| formula | symmetry | case | functional | total magnetization of the cell [Bohr magnetons] | largest atomic spin magnetic moment [Bohr magnetons] |
|---|---|---|---|---|---|
| thortveitite (scandium pyrosilicate) | C2/m, No. 12 | K_Sc, 1 out of 6 | LDA+U | 2 | 0.279 |
| monoclinic ordered Hf0.75Zr0.25O2 | Pm, No. 6 | N_O (site 2 of 8), 1 out of 16 | r2SCAN+rVV10 | 1 | 0.716 |